[HSE06 on r2SCAN geometries] InGaZnO4 (amorphous), In atom (with a share of the trapped electrons; neighbours O at 2.13, 2.21, 2.32 and 2.35 Å; nearest metal Zn at 2.89 Å; 3.44 Å from the defect) at an O vacancy holding one H (charge -1; as H on metal; the missing O was bonded to 1 In, 1 Ga and 2 Zn; nearest metals Ga at 1.7 Å, Zn at 2.0 Å, Zn at 2.4 Å, In at 3.1 Å and Ga at 3.2 Å) (remark: such values missed their lab check, which had only other elements; a learned potential made the glass; it may ionize in a larger cell; metals trap two of the electrons, and in HSE06 such forms are almost never as stable as charge +1): quadrupole coupling constant C_Q of ¹¹⁵In = -203 MHz, EFG tensor asymmetry = 0.52
[DFT-r2SCAN] In-Zn-O in the amorphous phase (In:Zn at. ratio 1:1), In atom (with a share of the trapped electrons; neighbours O at 2.16, 2.17 and 2.17 Å; nearest metal In at 2.93 Å; 3.91 Å from the defect) at interstitial H (charge -1; as a hydroxyl; nearest metals Zn at 2.5 Å, Zn at 2.5 Å, Zn at 2.6 Å, In at 2.6 Å and In at 2.6 Å) (remark: such values missed their lab check, which had only other elements; a learned potential made the glass; metals trap two of the electrons, and in HSE06 such forms are almost never as stable as charge +1): quadrupole coupling constant C_Q of ¹¹⁵In = -343 MHz, EFG tensor asymmetry = 0.21
[HSE06 on r2SCAN geometries] amorphous 10:1:1 indium-gallium-zinc oxide, In atom (bonded to 4 O and 1 H; to 5 O without the defect; 2.01 Å from the defect) at an O vacancy holding one H (charge +1; as H on metal; the missing O was bonded to 4 In; nearest metals In at 2.2 Å, In at 2.2 Å, In at 2.5 Å, In at 3.1 Å and Zn at 3.4 Å) (remark: such values missed their lab check, which had only other elements; a learned potential made the glass; the sign means little, as η is near 1): quadrupole coupling constant C_Q of ¹¹⁵In = -184 MHz
[DFT-r2SCAN] amorphous In-Ga-Zn oxide (In:Ga:Zn = 5:1:3), In atom (bonded to 5 O and 1 H; to 6 O without the defect; 2.30 Å from the defect) at an O vacancy holding one H (charge +1; as H on metal; the missing O was bonded to 2 In, 1 Ga and 1 Zn; nearest metals Ga at 2.0 Å, In at 2.3 Å, In at 2.5 Å, Zn at 2.5 Å and In at 3.4 Å) (remark: such values missed their lab check, which had only other elements; a learned potential made the glass; the sign means little, as η is near 1): quadrupole coupling constant C_Q of ¹¹⁵In = -201 MHz, EFG tensor asymmetry = 0.90